DFT results

Formula	Space group	Case	Method	Remark	Result
BeCu3Te4	P-43m	-	HSE03+SOC	-	calculated bandgap energy 0.0 eV
NiTa<sub>4</sub>	I4/m	-	HSE06	-	N(E) within ~0.2 eV of E<sub>F</sub> 0.804 states/eV per atom
manganese tetraboride (MnB<sub>4</sub>)	Pnnm	(100) in-plane biaxial strain of +3%, no out-of-plane cell relaxation	PBEsol	-	avg. NN distance r<sub>NN</sub> 1.812 Å; shortest B nearest-neighbour distance 1.753 Å; maximum first-shell bond length around boron 2.180 Å
AlGaInIr<sub>2</sub>PdTa<sub>3</sub>	Pm	-1.5% [001] uniaxial strain	PBEsol	-	volume per atom 16 Å^3/atom
MgNa<sub>4</sub>Se<sub>6</sub>Si<sub>2</sub>	C2	-3% [100] uniaxial strain, lateral dimensions fixed	LAK	doubtful	hole effective mass (harmonic mean over directions) 1.433 m_0
Mo3S2Te4	P3m1	at 1.5 GPa	sX-LDA	-	calculated bandgap energy 0.0 eV
AsNa<sub>2</sub>O<sub>4</sub>Y	P2/m	-	r2SCAN	-	hole effective mass (harmonic mean over directions) 1.033 m_0
AlCo<sub>5</sub>Mo<sub>2</sub>	Amm2	-	PBEsol	-	E<sub>form</sub> -0.1 eV per atom